First-principles data

Q: What does DFT-r2SCAN give for Zr-site Sn (Sn_Zr) in ferroelectric orthorhombic zirconia?
A: The nearest-neighbour Sn–O distance, charge state 0 is 2.03 Å and the Sn off-site displacement, q = 0 is 0.07 Å.

Task: estimate the LC-ωPBE-D3(BJ)/SMD//B3LYP-D4 result for the aqueous cleavage of the B-O bond of [B(OH)2F-OSiH3]⁻ (a cluster model of borosilicate glass) by water (helped by H3PO4) (3 further explicit waters, etchant at 1 mol/L, dissociative path) (remark: this method missed its lab check).
Answer: Gibbs free energy of activation ΔG‡ at 25 °C for the greatest climb from the reactants or any previously reached minimum 34.1 kJ/mol and log10(k_Eyring/s⁻¹) per bond at 25 °C with 1 mol/L etchant 6.8

Q: What does PW6B95-D3(BJ)//ωB97X-D3(BJ) give for the gas-phase association complex of MoO2Br2 and cyclo-(OSiH2OSiH2) preceding formation of MoO2(OSiH2OSiH2Br)Br (singlet; second reactant: a molecular model of a siloxane ring of two Si; surface modeled: silica) (remark: not checked against measurements)?
A: The ΔH(298 K) relative to separated reactants is -53.5 kJ/mol.

Q: What does HSE06 on r2SCAN geometries give for an O atom (bonded to 4 Zn; 3.20 Å from the defect) at interstitial H (charge +1; as a hydroxyl; nearest metals Zn at 2.3 Å, In at 2.7 Å, Zn at 2.7 Å, Zn at 2.8 Å and In at 2.8 Å) in amorphous In-Zn oxide (In:Zn = 1:3) (remark: such values missed their lab check; a learned potential made the glass)?
A: The ¹⁷O NMR quadrupolar coupling parameter C_Q is 1.72 MHz.

Q: What does r2SCAN+rVV10 give for the reaction MoCl5 → MoCl4* + Cl* at a full inhibitor layer of ethanol (bound by EtOH → C2H5O* + ½ H2; 4.2 per nm²) on pristine Pt(111) (1.67 nm² cell) (remark: not checked against measurements; from a constrained structure, not a true saddle; the reference layer relaxed to a lower form)?
A: The transition-state energy relative to the separated reactants is -1.05 eV, the activation energy from the adsorbed state is 0.45 eV and the change in transition-state energy on inhibition, inhibited minus uninhibited, most favourable site on each surface is 2.06 eV.

Task: estimate the r2SCAN ΔSCF on r2SCAN+rVV10 geometries result for a C atom (in a molecule with no bond to the surface; bonded to 3 H and C; one of 3 alike) of intact adsorbed tBuCOOH on hydroxylated α-cristobalite SiO2(101) (single silanols, 4.9 OH/nm²) (coverage 0.61 per nm²) (remark: its lab check passed, but had no case like this).
Answer: binding energy E_b of the carbon 1s level with respect to the vacuum level of the surface without adsorbates (calibrated to one measured line) 290.58 eV

Task: estimate the r2SCAN+rVV10 result for a full inhibitor layer of hexanethiol (bound by HexSH → C6H13S* + ½ H2) on bare Cu(111) (1.48 nm² cell, 6.1 molecules per nm²) (remark: this method missed its lab check on layers' densities and losses).
Answer: total reaction energy of the layer divided by its number of molecules -1.75 eV and reaction energy for reinstating the most weakly bound molecule in the layer -2.15 eV

Task: estimate the DFT-r2SCAN result for the (32-51) TB in h.c.p. Ru (remark: not checked against measurements).
Answer: work of separation of the interface 5.12 J m-2

Q: What does ωB97M-V/SMD//B3LYP-D4 give for the Si–O bond-breaking reaction of the SiO2 model cluster SiF3-OSiH3 with HF and H3PO4 in water (3 further explicit waters, etchant at 1 mol/L, its parts already together, associative path) (remark: this method missed its lab check)?
A: The reactant-complex free energy at 25 °C, referenced to the free reactants is 35.8 kJ/mol, the relative Gibbs energy of TS1 (Si-F bond forming and H transfer, 25 °C, separated reactants taken as zero) is 37.3 kJ/mol, the free-energy difference at 25 °C (first intermediate, an adduct, minus separated reactants) is 4.2 kJ/mol, the G_rel(TS2) at 25 °C (Si–O bond making, isolated reactants = 0) is 31.4 kJ/mol, the second-intermediate free energy referenced to the free reactants (adduct, 25 °C) is 13.4 kJ/mol and the Gibbs free energy of the third intermediate (adduct) relative to the separated reactants at 25 °C is 1.1 kJ/mol.

Task: estimate the LC-ωPBE result for a Si dangling bond (backed by two Si and one Ge, a model of the Pb1 centre) near the interface of SiO2/Si0.75Ge0.25(001) strained to Si (1.0 Å into the Si0.75Ge0.25 from interface 1, total charge 0, reaction: Si• + HF → Si-F + H) (remark: one path at one site in one model; an end point may not be fully relaxed; not checked against measurements).
Answer: final-state energy, E_FS, with the bare neutral dangling bond and HF in the gas phase as the energy zero 0.49 eV and reaction energy for infinitely separated reactants and products 0.46 eV

Task: estimate the r2SCAN+rVV10 result for HfO2:Sm (12.5 cat%) in the monoclinic P21/c phase with compensating V_O on 3.12% of sites (stress-free, one quasi-random Hf28Sm4O62 cell).
Answer: effective number of nearest neighbors of Sm 6.6, average bond length l_av of Sm 2.329 Å, effective number of nearest neighbors of Hf 6.5, average bond length l_av of Hf 2.122 Å, effective number of nearest neighbors of O 3.3 and average bond length l_av of O 2.136 Å

Task: estimate the HSE06 + Boltzmann transport with a constant mean free path result for antiperovskite La3AlN (r2SCAN structure) (remark: the same calculation in r2SCAN missed its lab check; without dispersion, so weakly bound layers or chains may lie too far apart).
Answer: weak-field ordinary Hall coefficient at 295 K -3.54 ×10⁻¹⁰ m³/C

Task: estimate the B3LYP-D4/C-PCM result for the third transition state in the aqueous cleavage of the Si-Si bond of Si(SiH3)F2-SiH3 (a cluster model of silicon) by F⁻ with NH4⁺ (3 further explicit waters, etchant at 1 mol/L, its parts already together, associative path; at this point: 2 H transfers).
Answer: interatomic distance r(Si-Si) for the bond to the departing group 5.906 Å and magnitude of the imaginary frequency ν‡ 684 cm^-1

Q: What does r2SCAN on r2SCAN+rVV10 geometries give for a C atom (bonded to 3 H and C) of intact adsorbed EtOH on bare MgO (100) substrate (coverage 0.71 per nm²)?
A: The ground-state QTAIM charge of C is 0.07 e, the Q_Bader of C (final state, incl. core-hole charge) is -1.08 e and the ΔN_Bader of the adsorbate (core-hole state minus ground state, overestimates charge transfer) is 0.09.

Q: What does DFT-r2SCAN give for an O atom (neighbours Ga at 1.86 Å (which has 4 O), Zn at 1.97 Å (3 O), In at 2.06 Å (5 O); 2.23 Å from the defect) at an O vacancy (charge 0; the missing O was bonded to 2 Ga and 1 Zn; nearest metals In at 2.1 Å, Zn at 2.1 Å, Ga at 2.2 Å, Ga at 2.9 Å and In at 3.2 Å) in non-crystalline InGaZnO4 (remark: not checked against measurements; a learned potential made the glass; with the core hole its sign may differ)?
A: The initial-state O 1s binding energy relative to the average for oxygen in the defect-free film is 0.09 eV and the ΔE_B(O 1s, initial state) with respect to the same site in the defect-free cell is 0.75 eV.

Q: What does DFT-r2SCAN give for Rh on Ge's site in diamond-cubic Ge (Fd-3m) (at the measured lattice, charge -1, atom: Ge with 1 Rh at 2.36 Å and 3 Ge at 2.40 to 2.47 Å, 2.4 Å from the defect)?
A: The Ge Bader charge q (ground state) is 0.03 e and the change in Ge Bader charge relative to the perfect crystal is 0.03 e.

Q: What does rev-vdW-DF2 give for substitutional Si at the Al site 4.4 Å below the Al/Ir-terminated IrAl(110) surface?
A: The signed vertical distance of Si above the clean slab's top atoms is -4.39 Å, the off-site displacement of Si is 0.01 Å, the distance from the silicon atom to its nearest iridium neighbor is 2.47 Å, the Bader charge on Si is 1.19 e and the maximum host-atom displacement Δr_max is 0.06 Å.

Q: What does r2SCAN+rVV10 give for a free-standing (101) film of 6 cation layers cut from rutile (P42/mnm) TiO2 (2×1 cell, with 1 × (O replaced by 2 F) on each face per 50 Å² cell) (remark: not checked against measurements)?
A: The interlayer spacing between cation layers 1 and 2 (numbered from the surface, averaged over both faces) is 2.399 Å, the interlayer spacing between cation layers 2 and 3 (numbered from the surface, averaged over both faces) is 2.542 Å and the interlayer spacing between cation layers 3 and 4 (numbered from the surface, averaged over both faces) is 2.441 Å.

Q: What does r2SCAN+rVV10 give for layered hexagonal (held flat) Ga0.75Sc0.25N with Y on 16.7% of the cation sites (stress-free, one quasi-random Ga28Sc12Y8N48 cell) (remark: not checked against measurements)?
A: The lattice parameter a is 3.530 Å and the lattice constant c is 4.644 Å.

Task: estimate the r2SCAN ΔSCF on r2SCAN+rVV10 geometries result for a surface Ir atom (bonded to 9 Ir, and to Ru of the adsorbate; level with the adsorbate-free surface's top heavy atom; one of 2 alike) beside reacted RuCp2 (split into C10H8Ru (on Ir) and 2 × H (on Ir)) on bare Ir(111) surface (coverage 0.98 per nm²) (remark: its lab check passed, but had no case like this; other products may be lower).
Answer: Ir 4f7/2 core-electron binding energy (CEBE) from E_F on a scale anchored to one measured line 60.34 eV, Ir 4f7/2 relative binding energy (substrate line set to zero) -0.47 eV, Ir 4f7/2 CLS in the initial-state approximation, relative to the substrate peak -0.47 eV and final-state contribution to the Ir 4f7/2 core-level shift relative to the substrate peak 0.00 eV

Q: What does RPBE on r2SCAN geometries give for the (111) γ-surface point halfway along 1/6[11-2] in a random fcc Ag0.833Mg0.167 alloy (without segregation) (remark: not checked against measurements)?
A: The generalised stacking-fault energy (GSFE) is 77.9 mJ/m².

Q: What does r2SCAN-D4//ωB97X-D3(BJ) give for the gas-phase dissociative electron attachment e⁻ + ZrCl2Br2 → ZrClBr2 + Cl⁻ (remark: not checked against measurements)?
A: The thermodynamic threshold (T = 0 K) is 1.36 eV.

Task: estimate the rev-vdW-DF2//r2SCAN+rVV10 result for the reaction SiH2* → SiH* + H* (decomposition of an adsorbed fragment; the group's H moves to a surface Ge atom that is two bonds from its site) bridging the two atoms of one dimer (Ge and Ge) on otherwise clean silicon (001)-(2×1) surface whose top atomic layer is germanium (2.36 nm² cell) (remark: r2SCAN+rVV10 missed its lab check on barriers; the path was followed in a higher electronic state).
Answer: activation energy barrier (E_a) 1.27 eV and ΔE‡_rev 0.62 eV

Q: What does transition-state theory on rev-vdW-DF2//r2SCAN+rVV10 give for MoO2Cl2 adsorbed on a-Ta2O5 (4.7 OH/nm²) (1.27 nm² cell, gas at 10 Pa) (remark: not checked against measurements; includes a surface proton's move; one patch of a glass that a learned potential made; the slab has a lower form)?
A: The log10 θ_eq of the intact molecule at 250 °C, neglecting reactions is -0.5.

Task: estimate the DFT-r2SCAN result for V_O–2H complex near the interface of a-HfO2 on a-InGa3Zn2O8 (1.4 Å into the amorphous InGa3Zn2O8 from interface 1) (remark: one site in one model; shallow levels aren't counted; the passivant doesn't stay bonded at the defect; includes a wider rearrangement of the stack).
Answer: equilibrium charge state over the entire bandgap of amorphous InGa3Zn2O8 4 e

Q: What does PBEsol ΔSCF on r2SCAN+rVV10 geometries give for an In atom (bonded to 3 Cl, and to N of the surface) of intact adsorbed InCl3 on β-Si3N4(0001) with 6.0 NH2 and 6.0 NH per nm² (coverage 0.67 per nm²) (remark: not checked against measurements)?
A: The In 3d5/2 core-level shift with respect to In bound to 3 Cl atoms in gaseous InCl3 is -3.57 eV.

Q: What does PBEsol + dilute-defect thermodynamics with r2SCAN vibrations give for Re vacancy in Al6Re (Cmcm) (remark: the same calculation in r2SCAN missed its lab check on diffusion in compounds)?
A: The base-10 logarithm of the equilibrium number of defects per lattice site at 400 °C in the stoichiometric compound is -10.9, the log10 of the equilibrium defect concentration per lattice site at 400 °C with 0.2 at.% excess Al is -4.0 and the log10 of the equilibrium defect concentration per lattice site at 400 °C with 0.2 at.% excess Re is -18.6.

Task: estimate the HSE06 on r2SCAN geometries result for an O atom (neighbours Ga at 1.89 Å (which has 4 O), Ga at 1.90 Å (3 O), Zn at 2.22 Å (4 O), Zn at 2.32 Å (5 O); 2.78 Å from the defect) at an O vacancy (charge +1; the missing O was bonded to 2 Ga and 1 Zn; nearest metals Ga at 1.8 Å, Zn at 2.2 Å, Ga at 2.3 Å, Zn at 3.1 Å and Ga at 3.1 Å) in amorphous InGaZnO_x (In/Ga/Zn molar ratio 1/3/6) (remark: not checked against measurements; a learned potential made the glass; it may ionize in a larger cell; this form is never the stable one in HSE06).
Answer: ¹⁷O isotropic hyperfine coupling constant -87.0 MHz, principal ¹⁷O hyperfine coupling constant of smallest magnitude -73.0 MHz, principal ¹⁷O hyperfine coupling constant of intermediate magnitude -74.0 MHz and principal ¹⁷O hyperfine coupling constant of largest magnitude -113 MHz

Task: estimate the LAK on r2SCAN geometries result for an O atom (bonded to 3 In; to 4 In without the defect; 3.58 Å from the defect) at an O vacancy holding one H (charge -1; as H on metal; the missing O was bonded to 3 In and 1 Zn; nearest metals In at 1.9 Å, Zn at 2.3 Å, In at 2.3 Å, In at 2.5 Å and In at 3.7 Å) in amorphous In-Ga-Zn oxide (In:Ga:Zn = 5:1:3) (remark: such values missed their lab check; a learned potential made the glass; it may ionize in a larger cell; metals trap two of the electrons, and in HSE06 such forms are almost never as stable as charge +1; the sign means little, as η is near 1).
Answer: ¹⁷O NMR quadrupolar coupling parameter C_Q 3.56 MHz

Task: estimate the DD-RSH-CAM result for Cd-site Na (Na_Cd) in wurtzite cadmium sulfide (remark: this method missed its lab check).
Answer: q_max (stable charge states) 1 e and lowest charge state that is stable -1 e

Q: What does transition-state theory on rev-vdW-DF2//r2SCAN+rVV10 give for the reaction BCl3(g) → BCl2* + Cl* (dissociative adsorption) at the two atoms of one dimer (bare Si and bare Si) on otherwise Cl-covered Si(001)-2×1 (2.36 nm² cell) (remark: r2SCAN+rVV10 missed its lab check on barriers; a barrierless path may exist)?
A: The common logarithm of the reaction rate in s⁻¹ per open site under 1 Torr of reactant gas at 400 °C is 3.0, the common logarithm of the reaction rate in s⁻¹ per open site under 1 Torr of reactant gas at 600 °C is 2.8, the common logarithm of the reaction rate in s⁻¹ per open site under 1 Torr of reactant gas at 800 °C is 2.8, the common logarithm of the reaction rate in s⁻¹ per open site under 1 Torr of reactant gas at 1000 °C is 2.7, the log10 surface reaction rate constant (s⁻¹, from the adsorbed state, 400 °C) is 11.3 and the log10 surface reaction rate constant (s⁻¹, from the adsorbed state, 600 °C) is 11.5.

Q: What does scalar-relativistic LDA give for a neutral Ar atom interacting with a neutral Ag atom in vacuum (lowest electronic state found, relative to the separate atoms) (remark: not checked against measurements)?
A: The interatomic potential at 1.2 Å is 51.02 eV, the interatomic potential at 1.3 Å is 33.78 eV, the interatomic potential at 1.4 Å is 22.27 eV, the interatomic potential at 1.5 Å is 14.56 eV, the interatomic potential at 1.6 Å is 9.444 eV and the interatomic potential at 1.8 Å is 3.882 eV.